Simulation summary

crystal & space group & theory & result & expt. \\
\hline
Bi2CdO6 & P-31m & r2SCAN & ρ$_{calc}$ 8.19 g/cm^3; formation energy with respect to competing phases 67 meV/atom; cohesive energy of the solid 3.48 eV per atom & - \\
HfI$_{6}$Na$_{2}$ & R$\bar{3}$, No. 148 & r2SCAN+rVV10 & ρ$_{calc}$ 4.86 g/cm^3; formation energy with respect to competing phases -7 meV/atom; cohesive energy of the solid 3.19 eV per atom & - \\
β-magnesium pyrovanadate & - & r2SCAN & ρ$_{calc}$ 3.29 g/cm^3; formation energy with respect to competing phases 9 meV/atom; cohesive energy of the solid 5.74 eV per atom & density 3.26 g/cm³ (triclinic, calculated from X-ray cell) \\
B$_{2}$GaIn$_{3}$Ir$_{4}$ & C2, No. 5 & r2SCAN & ρ$_{calc}$ 12.99 g/cm^3; cohesive energy of the solid 5.37 eV per atom; electronic DOS g(E$_{F}$) 0.306 per eV per atom & - \\
Al$_{2}$NiPt & Fm$\bar{3}$m, No. 225 & r2SCAN & ρ$_{calc}$ 9.71 g/cm^3; formation energy with respect to competing phases 40 meV/atom; cohesive energy of the solid 5.23 eV per atom; electronic DOS g(E$_{F}$) 0.37 per eV per atom & - \\
AsCaCu & P4/nmm, No. 129 & r2SCAN & ρ$_{calc}$ 5.10 g/cm^3; cohesive energy of the solid 3.80 eV per atom; electronic DOS g(E$_{F}$) 0.023 per eV per atom & - \\
As$_{2}$Cs$_{3}$Y & Ibam, No. 72 & r2SCAN+rVV10 & ρ$_{calc}$ 4.18 g/cm^3; formation energy with respect to competing phases 21 meV/atom; cohesive energy of the solid 3.03 eV per atom & - \\
MgMo$_{3}$S$_{4}$ & P$\bar{1}$, No. 2 & r2SCAN+rVV10 & ρ$_{calc}$ 5.22 g/cm^3; formation energy with respect to competing phases -9 meV/atom; cohesive energy of the solid 5.01 eV per atom & - \\
KNb2Se4 & P-3m1 & r2SCAN & ρ$_{calc}$ 5.55 g/cm^3; cohesive energy of the solid 4.50 eV per atom; electronic DOS g(E$_{F}$) 0.44 per eV per atom & - \\
Ba$_{2}$HSb & P4/nmm, No. 129 & r2SCAN+rVV10 & ρ$_{calc}$ 5.21 g/cm^3; formation energy with respect to competing phases -46 meV/atom; cohesive energy of the solid 3.52 eV per atom & - \\
Hf$_{3}$Hg$_{2}$Rh$_{4}$ & I4/mmm, No. 139 & r2SCAN+rVV10 & ρ$_{calc}$ 14.13 g/cm^3; formation energy with respect to competing phases 49 meV/atom; cohesive energy of the solid 5.67 eV per atom; electronic DOS g(E$_{F}$) 0.49 per eV per atom & - \\
AcIr3In2 & P6/mmm & PBE & ρ$_{calc}$ 13.62 g/cm^3; formation energy with respect to competing phases 76 meV/atom; cohesive energy of the solid 5.33 eV per atom; electronic DOS g(E$_{F}$) 0.73 per eV per atom & - \\
copper tantalum telluride (CuTaTe2) & P21/m & r2SCAN+rVV10 & ρ$_{calc}$ 9.42 g/cm^3; cohesive energy of the solid 4.66 eV per atom; electronic DOS g(E$_{F}$) 0.296 per eV per atom & - \\
thallous tetrafluoroborate & Pnma, No. 62 & r2SCAN+rVV10 & ρ$_{calc}$ 5.47 g/cm^3; formation energy with respect to competing phases -154 meV/atom; cohesive energy of the solid 4.88 eV per atom & - \\
AsGePb$_{4}$Pd$_{4}$ & Cm, No. 8 & r2SCAN+rVV10 & ρ$_{calc}$ 10.92 g/cm^3; formation energy with respect to competing phases 26 meV/atom; cohesive energy of the solid 4.03 eV per atom; electronic DOS g(E$_{F}$) 0.33 per eV per atom & - \\
CoTe & P63/mmc & r2SCAN & ρ$_{calc}$ 8.30 g/cm^3; formation energy with respect to competing phases 86 meV/atom; cohesive energy of the solid 3.54 eV per atom; electronic DOS g(E$_{F}$) 0.31 per eV per atom & density 8.77 g/cm³ (B8) \\